Simulation summary

formula; symmetry; case; method; remark; result
WIr2Co; No. 38; -; LDA; -; "density of states within about 0.4 eV of the Fermi energy 0.723 states/eV per atom; spin polarization near EF 0.49 %; largest single-site spin moment (m_max) 0.169 μ_B"
Hf4NO; P-1; neutral B interstitial, 36-atom cell; r2SCAN; -; density of states within about 0.4 eV of the Fermi energy 0.409 states/eV per atom
Zr6SnBi2; P31m; neutral Zr vacancy (4-fold site), 27-atom cell; HSE06; -; density of states within about 0.4 eV of the Fermi energy 0.471 states/eV per atom
Mn3AuN; No. 221; As atom occupying a N lattice site, substitution level 1/8; r2SCAN; not the ground state; "density of states within about 0.4 eV of the Fermi energy 0.295 states/eV per atom; spin polarization near EF -19.46 %; cell spin magnetic moment 88.31 μ_B; largest single-site spin moment (m_max) 3.577 μ_B"
CoIrF6; No. 148; neutral F vacancy, supercell of 32 atoms; r2SCAN; -; "density of states within about 0.4 eV of the Fermi energy 0.500 states/eV per atom; spin polarization near EF -66.86 %; cell spin magnetic moment 15 μ_B; largest single-site spin moment (m_max) 2.832 μ_B"
ordered BaSb1.5As0.5P; No. 1; -; PBEsol; -; "density of states within about 0.4 eV of the Fermi energy 0.132 states/eV per atom; E_mix (ref. BaAs2P and BaSb2P, both C2/m) 9.112 meV atom⁻¹"
YRhAuAg; No. 47; -; r2SCAN; doubtful; density of states within about 0.4 eV of the Fermi energy 0.207 states/eV per atom
Sc5Al3; C2/m; Ga substituting for Al (next to 12 Sc), 1 in 12; PBEsol; doubtful: it relaxed to a cell whose proportions differ from the given one's by over 8%; density of states within about 0.4 eV of the Fermi energy 1.039 states/eV per atom
VPd9Sn2; No. 123; Si atom occupying a Sn lattice site, substitution level 1/4; HSE06; -; "density of states within about 0.4 eV of the Fermi energy 0.255 states/eV per atom; spin polarization near EF 9.90 %; largest single-site spin moment (m_max) 1.957 μ_B"
YZr2N3; No. 164; Sn atom occupying a Zr lattice site, substitution level 1/8; PBEsol; -; density of states within about 0.4 eV of the Fermi energy 0.310 states/eV per atom
CoPtNiSi6; P3m1; -; LAK; -; density of states within about 0.4 eV of the Fermi energy 0.152 states/eV per atom
W3ReSe8; No. 25; Nb atom occupying a W lattice site (site 3 of 3), substitution level 1/6; GFN1-xTB (tight binding); -; density of states within about 0.4 eV of the Fermi energy 0.324 states/eV per atom
α-tin(II) oxide; No. 129; Sb atom occupying a Sn lattice site, 25% Sb substitution; r2SCAN+rVV10; -; density of states within about 0.4 eV of the Fermi energy 0.204 states/eV per atom
Fe4Co3Pd; I4/mmm; Rh substituting for Co (next to 4 Co and 8 Fe), 1 in 12; PBEsol; -; "density of states within about 0.4 eV of the Fermi energy 0.868 states/eV per atom; spin polarization near EF -57.90 %; cell spin magnetic moment 65.06 μ_B; largest single-site spin moment (m_max) 2.841 μ_B"
Y6Bi2SbO6; Fmmm; -; r2SCAN; -; "density of states within about 0.4 eV of the Fermi energy 0.138 states/eV per atom; E_mix (ref. Y2BiO2 and Y2SbO2, both I4/mmm) 0.094 meV atom⁻¹"
Ag3Br4Cl; No. 8; -; HSE06; -; density of states within about 0.4 eV of the Fermi energy 0.260 states/eV per atom
La5Sn3Br; P63/mcm; -; LDA; -; density of states within about 0.4 eV of the Fermi energy 0.813 states/eV per atom
Sc4ZnN3; No. 194; -; r2SCAN+rVV10; -; density of states within about 0.4 eV of the Fermi energy 0.361 states/eV per atom
PtNi3; Cmmm; neutral Ni vacancy (site 2 of 3), 32-atom cell; r2SCAN+rVV10; -; "density of states within about 0.4 eV of the Fermi energy 1.100 states/eV per atom; spin polarization near EF -71.60 %; cell spin magnetic moment 21.72 μ_B; largest single-site spin moment (m_max) 0.907 μ_B"
La3Rh2PtSn3; No. 157; neutral antisite Sn on the Rh sublattice, supercell of 27 atoms; AM05; -; density of states within about 0.4 eV of the Fermi energy 0.412 states/eV per atom
HfTi9Ge6; P312; neutral Ti vacancy (site 4 of 4), 32-atom cell; r2SCAN; -; density of states within about 0.4 eV of the Fermi energy 0.696 states/eV per atom
Ba2ZnAl7; P-4m2; neutral Al interstitial, 40-atom cell; r2SCAN+SOC; -; density of states within about 0.4 eV of the Fermi energy 0.272 states/eV per atom
plumbic oxide (PbO2); No. 62; S atom occupying an O lattice site (4-fold site), 12.5% S substitution; LAK; doubtful: the average over energy may be far from the value at the Fermi level itself, and can even change the other way; density of states within about 0.4 eV of the Fermi energy 0.133 states/eV per atom
ordered Ta0.75Nb0.25Sn2; No. 89; -; HSE06; -; "density of states within about 0.4 eV of the Fermi energy 0.439 states/eV per atom; frequency of the highest optical mode at Γ in the computed cell 221.9 cm^-1; E_mix (ref. TaSn2 and NbSn2, both I4/mcm) -1.451 meV atom⁻¹"